Relaxed structures from a DFT study of C on Si's site near the interface of nitrided SiO2 on 4H-SiC(11-20)

They can include metastable forms and reference structures, such as a clean host or a free molecule. Learned potentials proposed many of the starting structures, and made any amorphous part.

A periodic cell (C69H4N12O60Si106), relaxed in HSE06:
251
Lattice="10.6618 0 0 0 10.0772 0 0.2082 1.0451 27.3764" pbc="T T T"
Si 2.636 0.166 0.622
C 2.726 2.127 0.587
Si 8.017 0.4 0.746
Si 0.952 2.877 0.663
Si 9.955 5.383 0.7
Si 6.203 7.811 0.738
C 6.307 9.685 0.726
Si 6.265 2.847 0.81
Si 4.594 5.279 0.806
Si 0.943 7.838 0.793
N 7.849 2.146 0.937
N 0.877 4.638 0.876
N 6.213 4.598 0.926
N 4.634 7.029 0.935
N 10.019 7.13 0.925
N 1.01 9.6 0.877
C 8.937 4.662 2.141
C 3.623 9.652 2.146
Si 0.079 0.233 2.192
Si 5.379 0.257 2.221
C 0.042 2.122 2.152
Si 3.583 2.738 2.223
Si 8.912 2.771 2.196
C 3.584 4.635 2.242
Si 1.82 5.267 2.224
Si 7.167 5.277 2.221
C 1.882 7.147 2.238
C 7.212 7.165 2.176
Si 3.653 7.745 2.229
Si 8.987 7.792 2.202
C 8.967 9.695 2.173
C 5.347 2.139 2.269
Si 2.722 0.211 3.726
Si 8.072 0.242 3.748
C 2.694 2.11 3.744
Si 0.919 2.745 3.738
Si 9.825 5.276 3.74
C 6.291 9.683 3.746
C 8.065 2.144 3.767
Si 6.274 2.76 3.781
C 0.936 4.638 3.765
C 6.288 4.654 3.779
Si 4.498 5.268 3.779
C 4.523 7.168 3.785
C 9.835 7.177 3.768
Si 0.962 7.787 3.77
Si 6.303 7.791 3.754
C 0.942 9.68 3.757
Si 0.063 0.232 5.295
Si 5.397 0.231 5.285
C 0.051 2.126 5.288
C 5.383 2.126 5.303
Si 3.602 2.743 5.288
Si 8.941 2.754 5.302
C 3.607 4.633 5.304
C 8.942 4.644 5.285
Si 1.83 5.266 5.298
Si 7.168 5.276 5.307
C 1.846 7.163 5.301
C 7.179 7.17 5.3
Si 3.624 7.79 5.305
Si 8.953 7.793 5.302
C 3.618 9.679 5.276
C 8.949 9.681 5.288
C 2.717 2.125 6.83
C 8.049 2.129 6.836
Si 0.943 2.749 6.826
Si 6.272 2.754 6.834
C 0.944 4.637 6.832
C 6.277 4.644 6.84
Si 4.499 5.269 6.836
Si 9.833 5.272 6.826
C 4.507 7.165 6.84
C 9.839 7.166 6.835
Si 0.952 7.789 6.831
Si 6.283 7.79 6.839
C 0.95 9.678 6.835
C 6.281 9.679 6.823
Si 2.724 10.31 6.822
Si 8.058 10.312 6.825
C 5.381 2.131 8.362
C 10.717 2.124 8.364
Si 8.941 2.748 8.37
Si 3.606 2.751 8.371
C 3.607 4.64 8.367
C 8.943 4.636 8.362
Si 1.831 5.27 8.365
Si 7.169 5.27 8.373
C 1.837 7.165 8.361
C 7.179 7.163 8.384
Si 3.614 7.792 8.369
Si 8.952 7.788 8.368
C 3.613 9.682 8.362
C 8.95 9.677 8.359
Si 0.063 10.308 8.376
Si 5.389 10.314 8.352
C 2.715 2.127 9.917
C 8.046 2.124 9.904
Si 0.935 2.746 9.906
Si 6.27 2.748 9.896
C 0.941 4.636 9.899
C 6.277 4.646 9.907
Si 4.503 5.274 9.894
Si 9.823 5.262 9.903
C 4.516 7.169 9.893
C 9.827 7.158 9.908
Si 0.961 7.785 9.901
Si 6.28 7.799 9.915
C 0.953 9.675 9.925
C 6.284 9.678 9.869
Si 2.729 10.307 9.909
Si 8.061 10.307 9.892
C 5.391 2.104 11.422
C 10.703 2.122 11.438
C 8.915 4.638 11.442
C 3.633 4.652 11.432
Si 1.847 5.258 11.425
C 1.886 7.165 11.409
Si 3.685 7.793 11.45
Si 8.948 7.795 11.445
C 3.618 9.683 11.448
C 8.954 9.679 11.424
Si 5.413 10.262 11.413
Si 3.603 2.748 11.459
Si 8.913 2.731 11.456
Si 7.136 5.295 11.456
C 7.091 7.235 11.545
Si 10.726 10.3 11.474
Si 9.85 5.279 12.943
C 6.349 7.766 12.888
C 6.315 9.464 12.915
C 2.671 2.13 13.035
C 8.002 2.079 13.017
Si 0.892 2.711 13.004
Si 6.253 2.735 12.962
C 0.939 4.614 12.965
C 6.264 4.617 12.995
Si 4.524 5.299 12.977
C 4.787 7.221 12.981
C 9.915 7.165 12.95
Si 1.035 7.784 12.959
Si 8.059 10.241 12.977
Si 2.721 10.322 12.999
C 0.963 9.67 13.076
N 7.217 7.206 14.042
N 2.143 7.083 14.15
N 5.242 2.068 14.22
N 10.559 2.001 14.307
N 3.522 4.614 14.285
Si 8.859 7.83 14.346
N 9.008 9.575 14.315
Si 5.381 10.364 14.331
Si 3.674 2.85 14.446
Si 1.91 5.372 14.378
Si 7.201 5.438 14.381
Si 3.714 7.808 14.434
Si 8.968 2.757 14.506
C 8.963 4.675 14.503
C 3.675 9.66 14.46
Si 10.591 10.324 14.551
H 3.183 9.996 15.381
O 6.372 10.072 15.56
O 0.883 5.261 15.667
O 9.454 7.103 15.697
H 8.396 2.278 15.78
O 6.461 5.062 15.767
Si 9.928 5.526 15.867
O 4.234 7.325 15.893
O 3.183 2.529 15.981
O 0.425 9.903 16.075
O 4.172 4.697 17.097
Si 6.397 10.017 17.144
Si 5.748 5.089 17.195
Si 3.361 3.335 17.393
O 9.548 5.091 17.378
Si 4.643 7.61 17.425
O 5.132 9.137 17.614
O 7.764 9.343 17.605
O 6.414 1.425 17.722
Si 0.53 9.986 17.708
O 5.831 6.579 17.8
O 0.414 1.457 18.115
O 1.924 3.58 18.059
O 6.441 4.007 18.166
O 1.944 9.439 18.269
O 3.412 7.35 18.434
O 4.25 2.534 18.492
O 10.073 9.171 18.563
Si 5.86 2.588 18.665
Si 0.955 2.683 18.995
Si 9.875 5.044 18.956
Si 8.526 9.299 19.017
O 0.439 6.049 19.31
Si 2.739 8.508 19.333
O 10.322 3.556 19.394
O 7.899 8.043 19.809
O 8.622 5.511 19.879
O 8.274 10.606 19.946
O 3.942 9.298 20.059
O 6.346 2.366 20.171
O 1.794 2.203 20.286
O 1.79 7.9 20.495
Si 0.662 6.782 20.739
Si 8.438 6.869 20.762
Si 7.21 1.238 20.945
O 9.905 7.397 21.229
O 6.133 10.195 21.428
Si 4.558 9.798 21.46
Si 2.344 1.856 21.749
O 3.729 1.051 21.805
O 1.031 5.71 21.899
O 7.472 6.624 22.023
O 8.044 1.992 22.112
O 1.178 0.991 22.481
O 4.325 8.62 22.54
O 2.668 3.171 22.639
O 9.679 4.128 22.668
Si 8.32 3.291 23.046
O 7.001 4.237 22.953
Si 0.184 5.165 23.172
Si 6.846 5.816 23.292
O 5.313 6.335 23.55
Si 4.945 7.908 23.844
O 10.194 6.375 23.993
O 6.399 8.545 24.08
Si 1.022 10.861 24.076
Si 2.328 3.401 24.203
O 1.217 4.553 24.242
O 10.135 10.742 24.448
O 1.899 9.603 24.541
O 8.568 2.787 24.57
O 7.702 6.004 24.664
O 1.652 2.073 24.823
O 7.564 10.525 25.041
O 3.602 3.751 25.114
Si 9.108 6.669 25.129
O 4 8.243 25.128
O 8.892 8.267 25.072
Si 8.892 1.343 25.207
Si 7.437 8.938 25.223
Si 2.844 9.184 25.779
Si 4.046 3.992 26.645
O 9.543 6.132 26.594
O 6.913 8.404 26.647
O 3.388 10.494 26.632
O 9.165 1.336 26.793
H 0.422 3.615 26.802
O 1.89 8.377 26.809
O 5.595 3.471 26.858
O 4.119 5.616 26.875
H 5.975 11.074 27.212

A periodic cell (C69H4N12O60Si106, charge -1, net moment 1 μB), relaxed in HSE06:
251
Lattice="10.6618 0 0 0 10.0772 0 0.2082 1.0451 27.3764" pbc="T T T"
Si 2.625 0.173 0.619
C 2.713 2.137 0.583
Si 8.003 0.415 0.745
Si 0.94 2.89 0.662
Si 9.941 5.394 0.703
Si 6.192 7.824 0.736
C 6.293 9.698 0.721
Si 6.253 2.862 0.812
Si 4.581 5.292 0.806
Si 0.93 7.848 0.793
N 7.837 2.161 0.934
N 6.201 4.612 0.924
N 0.864 4.651 0.875
N 4.621 7.043 0.927
N 10.005 7.142 0.921
N 0.996 9.61 0.87
C 0.028 2.136 2.148
C 8.923 4.677 2.14
C 3.609 9.666 2.141
Si 0.066 0.246 2.189
Si 5.365 0.271 2.219
Si 3.569 2.752 2.223
Si 8.898 2.785 2.199
C 3.57 4.649 2.239
Si 1.806 5.281 2.225
Si 7.153 5.293 2.224
C 1.867 7.161 2.237
C 7.198 7.179 2.173
Si 3.639 7.759 2.227
Si 8.973 7.806 2.202
C 8.952 9.709 2.169
C 5.333 2.154 2.266
Si 2.706 0.228 3.724
Si 8.057 0.258 3.75
C 2.678 2.127 3.739
Si 0.904 2.761 3.74
Si 9.809 5.293 3.745
C 6.275 9.701 3.74
C 8.05 2.161 3.765
Si 6.259 2.777 3.783
C 0.921 4.654 3.763
C 6.273 4.671 3.777
Si 4.483 5.284 3.781
C 4.508 7.185 3.778
C 9.819 7.194 3.766
Si 0.946 7.803 3.771
Si 6.288 7.808 3.753
C 0.926 9.696 3.752
Si 0.045 0.25 5.296
Si 5.381 0.251 5.284
C 5.367 2.147 5.299
C 10.696 2.144 5.284
Si 3.585 2.762 5.289
Si 8.924 2.772 5.307
C 3.591 4.652 5.299
C 8.926 4.663 5.286
Si 1.813 5.284 5.301
Si 7.152 5.296 5.312
C 1.828 7.181 5.297
C 7.162 7.189 5.291
Si 3.606 7.808 5.301
Si 8.935 7.811 5.306
C 3.6 9.698 5.269
C 8.931 9.7 5.287
C 2.701 2.146 6.823
C 8.033 2.149 6.837
Si 0.925 2.768 6.829
Si 6.257 2.777 6.838
C 0.927 4.657 6.829
C 6.262 4.666 6.84
Si 4.483 5.29 6.838
Si 9.816 5.292 6.836
C 4.486 7.186 6.829
C 9.818 7.186 6.835
Si 0.931 7.808 6.832
Si 6.263 7.812 6.834
C 0.931 9.698 6.83
C 6.262 9.701 6.813
Si 2.705 10.33 6.82
Si 8.04 10.332 6.832
Si 5.372 10.341 8.349
C 10.7 2.144 8.36
C 5.367 2.159 8.358
Si 3.59 2.776 8.371
Si 8.924 2.769 8.382
C 3.592 4.662 8.361
C 8.927 4.657 8.367
Si 1.814 5.29 8.37
Si 7.154 5.299 8.384
C 1.81 7.185 8.355
C 7.154 7.189 8.363
Si 3.59 7.814 8.363
Si 8.924 7.808 8.379
C 3.593 9.706 8.351
C 8.93 9.698 8.362
Si 10.703 10.328 8.379
C 8.033 2.144 9.912
C 2.698 2.154 9.908
Si 0.917 2.766 9.91
Si 6.261 2.789 9.9
C 0.925 4.654 9.897
C 6.274 4.685 9.919
Si 4.495 5.301 9.894
Si 9.803 5.283 9.923
C 4.492 7.194 9.872
C 9.781 7.177 9.92
Si 0.917 7.802 9.901
Si 6.256 7.829 9.904
C 0.928 9.694 9.917
C 6.266 9.709 9.856
Si 2.702 10.334 9.902
Si 8.043 10.326 9.91
C 10.69 2.133 11.437
C 5.38 2.158 11.411
C 3.635 4.682 11.429
Si 1.843 5.278 11.423
C 1.847 7.181 11.382
Si 3.629 7.824 11.412
C 3.596 9.716 11.423
C 8.935 9.688 11.441
Si 5.384 10.329 11.384
Si 8.897 2.742 11.48
Si 3.597 2.784 11.453
C 8.903 4.656 11.46
Si 7.122 5.338 11.506
C 7.037 7.285 11.544
Si 8.91 7.805 11.496
Si 10.706 10.307 11.483
C 6.046 7.989 12.528
C 4.715 7.281 12.901
C 6.255 9.517 12.858
C 2.671 2.145 13.018
C 8.002 2.068 13.045
Si 0.894 2.716 13.003
Si 6.263 2.766 12.975
C 0.952 4.619 12.956
C 6.301 4.652 13.046
Si 4.564 5.334 12.973
Si 9.855 5.277 12.971
C 9.905 7.159 12.963
Si 1.013 7.773 12.951
Si 8.049 10.205 13.023
Si 2.708 10.337 12.984
C 0.962 9.663 13.063
N 2.132 7.07 14.134
N 5.23 2.074 14.201
N 10.589 1.969 14.299
N 3.56 4.625 14.266
N 9.03 9.536 14.349
Si 5.358 10.379 14.303
Si 3.681 2.864 14.426
Si 1.951 5.353 14.364
Si 3.692 7.82 14.397
C 3.656 9.671 14.448
Si 9.013 2.731 14.531
Si 7.306 5.397 14.532
Si 8.947 7.741 14.503
Si 10.598 10.299 14.545
C 9.065 4.613 14.553
N 7.449 7.043 14.552
H 3.16 10.007 15.365
O 6.369 10.11 15.527
O 1.027 5.108 15.699
O 9.907 7.104 15.723
H 8.452 2.223 15.801
O 6.492 4.739 15.802
Si 10.087 5.481 15.882
O 4.219 7.313 15.85
O 3.169 2.53 15.955
O 0.466 9.902 16.074
O 4.176 4.664 17.126
Si 6.429 9.998 17.103
Si 5.773 4.993 17.195
Si 3.354 3.305 17.377
O 9.632 5.04 17.383
Si 4.696 7.561 17.363
O 5.192 9.083 17.582
O 7.81 9.345 17.567
O 6.43 1.387 17.741
O 5.885 6.52 17.699
Si 0.562 9.946 17.697
O 0.445 1.408 18.146
O 1.929 3.55 18.073
O 6.4 3.977 18.285
O 1.977 9.387 18.254
O 3.492 7.315 18.422
O 4.228 2.457 18.461
O 10.104 9.141 18.565
Si 5.831 2.527 18.682
Si 0.977 2.644 19.008
Si 9.922 5.003 18.958
Si 8.549 9.276 18.986
O 0.488 6.002 19.323
Si 2.794 8.465 19.304
O 10.348 3.515 19.43
O 7.923 8.011 19.775
O 8.665 5.484 19.876
O 8.276 10.565 19.945
O 3.977 9.278 20.05
O 6.283 2.273 20.199
O 1.828 2.173 20.298
O 1.846 7.861 20.479
Si 0.701 6.764 20.731
Si 8.472 6.851 20.736
Si 7.209 1.184 20.946
O 9.938 7.384 21.21
Si 4.576 9.758 21.461
O 6.158 10.129 21.47
O 3.748 1.01 21.826
Si 2.369 1.826 21.757
O 1.056 5.707 21.916
O 7.503 6.615 22.006
O 8.051 1.971 22.094
O 1.19 0.979 22.491
O 4.315 8.582 22.54
O 2.695 3.142 22.649
O 9.687 4.119 22.655
O 7.012 4.226 22.928
Si 8.327 3.275 23.019
Si 0.191 5.152 23.167
Si 6.864 5.806 23.268
O 5.329 6.318 23.539
Si 4.944 7.885 23.845
O 10.204 6.359 23.998
O 6.391 8.533 24.086
Si 1.031 10.849 24.084
Si 2.335 3.384 24.204
O 1.213 4.524 24.238
O 8.571 2.778 24.548
O 1.902 9.587 24.544
O 10.145 10.736 24.46
O 7.71 5.988 24.648
O 1.668 2.056 24.834
O 7.569 10.517 25.025
O 3.603 3.756 25.115
Si 9.108 6.658 25.123
O 3.999 8.225 25.132
O 8.887 8.256 25.062
Si 8.891 1.341 25.2
Si 7.435 8.932 25.219
Si 2.846 9.172 25.785
Si 4.037 4.002 26.648
O 9.534 6.134 26.595
O 6.914 8.413 26.649
O 3.383 10.49 26.633
O 9.148 1.349 26.788
H 0.412 3.629 26.799
O 1.883 8.376 26.813
O 5.587 3.484 26.858
O 4.108 5.627 26.872
H 5.962 11.087 27.206

A periodic cell (C69H4N12O60Si106, charge -1, net moment 1 μB), relaxed in HSE06:
251
Lattice="10.6618 0 0 0 10.0772 0 0.2082 1.0451 27.3764" pbc="T T T"
Si 2.625 0.174 0.618
C 2.713 2.138 0.583
Si 8.003 0.415 0.744
Si 0.94 2.891 0.661
Si 9.941 5.395 0.702
Si 6.192 7.824 0.736
C 6.293 9.699 0.72
Si 6.253 2.863 0.811
Si 4.58 5.293 0.806
Si 0.93 7.849 0.792
N 7.837 2.161 0.934
N 6.201 4.613 0.923
N 0.864 4.652 0.874
N 4.62 7.044 0.926
N 10.005 7.143 0.921
N 0.996 9.611 0.869
C 0.028 2.136 2.148
C 8.922 4.677 2.14
C 3.609 9.667 2.141
Si 0.066 0.247 2.189
Si 5.365 0.272 2.218
Si 3.569 2.753 2.222
Si 8.898 2.786 2.198
C 3.57 4.65 2.238
Si 1.806 5.282 2.225
Si 7.153 5.293 2.223
C 1.867 7.162 2.236
C 7.198 7.18 2.172
Si 3.639 7.76 2.226
Si 8.972 7.807 2.202
C 8.952 9.71 2.168
C 5.333 2.155 2.265
Si 2.706 0.229 3.724
Si 8.057 0.259 3.749
C 2.678 2.128 3.738
Si 0.904 2.762 3.739
Si 9.809 5.294 3.745
C 6.275 9.701 3.739
C 8.05 2.162 3.765
Si 6.258 2.778 3.782
C 0.921 4.655 3.762
C 6.273 4.672 3.776
Si 4.482 5.285 3.78
C 4.507 7.185 3.777
C 9.819 7.195 3.766
Si 0.946 7.804 3.77
Si 6.288 7.809 3.752
C 0.926 9.697 3.751
Si 0.045 0.251 5.295
Si 5.38 0.252 5.283
C 5.367 2.147 5.298
C 10.696 2.145 5.284
Si 3.585 2.763 5.288
Si 8.924 2.773 5.306
C 3.591 4.653 5.299
C 8.925 4.663 5.285
Si 1.813 5.285 5.3
Si 7.152 5.297 5.311
C 1.828 7.182 5.296
C 7.161 7.19 5.291
Si 3.606 7.809 5.301
Si 8.935 7.811 5.305
C 3.6 9.698 5.268
C 8.931 9.7 5.286
C 2.701 2.147 6.823
C 8.033 2.15 6.836
Si 0.925 2.769 6.828
Si 6.257 2.778 6.837
C 0.927 4.657 6.829
C 6.262 4.667 6.84
Si 4.483 5.291 6.837
Si 9.816 5.292 6.835
C 4.486 7.187 6.828
C 9.818 7.186 6.835
Si 0.931 7.809 6.831
Si 6.263 7.813 6.833
C 0.931 9.698 6.829
C 6.262 9.702 6.813
Si 2.705 10.331 6.819
Si 8.04 10.332 6.831
Si 5.372 10.341 8.348
C 10.7 2.144 8.359
C 5.367 2.16 8.358
Si 3.59 2.776 8.371
Si 8.924 2.77 8.381
C 3.592 4.663 8.361
C 8.927 4.658 8.367
Si 1.813 5.291 8.369
Si 7.154 5.299 8.383
C 1.81 7.186 8.355
C 7.154 7.19 8.362
Si 3.59 7.815 8.362
Si 8.924 7.808 8.378
C 3.593 9.706 8.351
C 8.93 9.698 8.362
Si 10.703 10.328 8.378
C 8.033 2.145 9.912
C 2.698 2.155 9.908
Si 0.917 2.767 9.909
Si 6.261 2.789 9.9
C 0.925 4.655 9.896
C 6.274 4.685 9.919
Si 4.495 5.301 9.893
Si 9.803 5.283 9.923
C 4.492 7.194 9.871
C 9.781 7.177 9.919
Si 0.917 7.803 9.9
Si 6.256 7.829 9.903
C 0.928 9.695 9.916
C 6.266 9.71 9.855
Si 2.702 10.335 9.902
Si 8.043 10.326 9.91
C 10.691 2.133 11.436
C 5.38 2.159 11.41
C 3.635 4.683 11.429
Si 1.843 5.278 11.423
C 1.848 7.181 11.382
Si 3.629 7.824 11.411
C 3.596 9.717 11.423
C 8.935 9.688 11.441
Si 5.384 10.329 11.384
Si 8.897 2.743 11.48
Si 3.597 2.784 11.452
C 8.903 4.657 11.46
Si 7.122 5.339 11.506
C 7.037 7.286 11.543
Si 8.91 7.806 11.496
Si 10.706 10.307 11.483
C 6.046 7.99 12.527
C 4.714 7.281 12.901
C 6.254 9.517 12.857
C 2.671 2.146 13.018
C 8.002 2.068 13.044
Si 0.894 2.716 13.002
Si 6.263 2.766 12.975
C 0.952 4.619 12.955
C 6.301 4.652 13.046
Si 4.564 5.335 12.973
Si 9.855 5.278 12.971
C 9.905 7.16 12.963
Si 1.013 7.773 12.951
Si 8.049 10.205 13.023
Si 2.708 10.337 12.983
C 0.962 9.664 13.063
N 2.132 7.07 14.134
N 5.23 2.074 14.201
N 10.589 1.969 14.299
N 3.56 4.625 14.266
N 9.03 9.536 14.349
Si 5.358 10.378 14.303
Si 3.682 2.864 14.426
Si 1.951 5.353 14.364
Si 3.691 7.82 14.397
C 3.656 9.672 14.448
Si 9.013 2.731 14.53
Si 7.306 5.397 14.532
Si 8.947 7.741 14.503
Si 10.597 10.299 14.545
C 9.064 4.613 14.553
N 7.449 7.043 14.551
H 3.16 10.008 15.364
O 6.369 10.106 15.526
O 1.027 5.109 15.699
O 9.907 7.104 15.723
H 8.452 2.223 15.8
O 6.491 4.74 15.802
Si 10.087 5.481 15.881
O 4.217 7.315 15.852
O 3.17 2.531 15.955
O 0.466 9.903 16.074
O 4.176 4.665 17.126
Si 6.429 9.999 17.103
Si 5.772 4.994 17.195
Si 3.354 3.306 17.377
O 9.632 5.041 17.383
Si 4.695 7.563 17.364
O 5.192 9.084 17.584
O 7.81 9.348 17.567
O 6.428 1.391 17.736
O 5.884 6.521 17.699
Si 0.562 9.947 17.697
O 0.442 1.408 18.148
O 1.928 3.549 18.072
O 6.399 3.979 18.285
O 1.977 9.388 18.254
O 3.492 7.316 18.424
O 4.227 2.458 18.461
O 10.103 9.14 18.565
Si 5.83 2.528 18.681
Si 0.976 2.645 19.008
Si 9.922 5.003 18.958
Si 8.549 9.276 18.986
O 0.488 6.004 19.323
Si 2.793 8.467 19.305
O 10.348 3.516 19.431
O 7.922 8.012 19.774
O 8.665 5.485 19.875
O 8.277 10.565 19.946
O 3.976 9.28 20.051
O 6.284 2.272 20.197
O 1.828 2.174 20.298
O 1.845 7.862 20.479
Si 0.7 6.765 20.731
Si 8.471 6.852 20.735
Si 7.209 1.184 20.946
O 9.937 7.385 21.209
Si 4.575 9.76 21.461
O 6.159 10.13 21.47
O 3.748 1.012 21.827
Si 2.369 1.827 21.756
O 1.055 5.708 21.915
O 7.503 6.616 22.006
O 8.051 1.972 22.094
O 1.19 0.98 22.491
O 4.314 8.583 22.54
O 2.694 3.144 22.648
O 9.686 4.121 22.654
O 7.011 4.227 22.928
Si 8.326 3.276 23.019
Si 0.19 5.154 23.167
Si 6.864 5.807 23.267
O 5.329 6.319 23.539
Si 4.943 7.887 23.844
O 10.204 6.361 23.997
O 6.391 8.534 24.085
Si 1.03 10.85 24.083
Si 2.335 3.385 24.203
O 1.212 4.525 24.238
O 8.57 2.779 24.548
O 1.902 9.588 24.543
O 10.144 10.738 24.459
O 7.709 5.989 24.648
O 1.667 2.057 24.833
O 7.568 10.518 25.025
O 3.602 3.757 25.114
Si 9.108 6.66 25.123
O 3.999 8.226 25.132
O 8.887 8.257 25.061
Si 8.89 1.342 25.199
Si 7.435 8.933 25.219
Si 2.846 9.173 25.785
Si 4.037 4.003 26.647
O 9.533 6.135 26.594
O 6.913 8.414 26.648
O 3.383 10.491 26.632
O 9.148 1.35 26.787
H 0.412 3.63 26.798
O 1.882 8.377 26.812
O 5.587 3.485 26.857
O 4.108 5.628 26.871
H 5.962 11.088 27.205
